Simulation summary

## AlLiNa₂F₆ (P2₁/c), hole carriers
HSE06 with spin–orbit coupling results
remark: The holes are so heavy that they may hop rather than move in bands, which the calculation assumes
thermoelectric power (TEP) at 300 K with doping of 1e+18 per cubic centimetre: 864 uV/K
thermoelectric power (TEP) at 300 K with doping of 1e+19 per cubic centimetre: 665 uV/K
thermoelectric power (TEP) at 300 K with doping of 1e+20 per cubic centimetre: 467 uV/K
thermoelectric power (TEP) at 300 K with doping of 1e+21 per cubic centimetre: 268 uV/K